Crystal & Space group & Case & Theory & Mean distance to the nearest neighbour [Å] & Height between the outermost atoms [Å] & Lattice constant a [Å] & Lattice constant b [Å] \\
\hline
ordered Sb2Se1.5S1.5 & P2/m & 2D slab, 1 layer & PBE+D3(BJ) & 2.738 & 6.816 & 3.938 & 6.820 \\